Formula, Space group, System, Functional, Theoretical Eg [eV]
rhombohedral ZnPtF6, R-3, "+1% uniaxial strain along [11-20], other dimensions held", DFT (PBEsol), 2.11
monoclinic HfSnO4, P21/c, -, HSE06@PBE, 4.04
Sc2SeTe2, -, two-dimensional (2D) nanosheet, optB88-vdW, 0.78
tetragonal ZrTi3O8, P-4m2, "+2.4% biaxial strain in the (001) plane, other dimensions held", DFT (PBE), 1.95